Simulation summary

Calculations on MgSbTe2I (C2/m) with PBEsol yield a mean atomic volume of 31.7 Å3/atom.